Within r2SCAN, hexagonal CuAu3 (P6_3/mmc) is found to have a theoretical density of 16.80 g/cm3, a mean distance to the closest neighbouring atom of 2.782 angstrom, a unit-cell parameter a of 5.631 angstrom, a c lattice constant of 4.713 angstrom, an average nearest-neighbor distance around Cu (CN = 12) of 2.832 angstrom and an average nearest-neighbor distance around Au (CN = 12) of 2.841 angstrom.